DFT results

rearranged form of bare β-Ga2O3(010), then modified (O replaced by 2 Cl: 2.9 per nm²), recoil ejection of Cl from the surface, PKA: outermost Cl with 1 Cl–Ga bond to the surface, direction: outward normal, cell: 1.37 nm², temperature: 0 K | r2SCAN molecular dynamics (remark: not checked against measurements) | outward E_kin of Cl after escape (estimate for 5.041 eV recoil): 0.11 eV | outward E_kin of Cl after escape (estimate for 5.978 eV recoil): 1.31 eV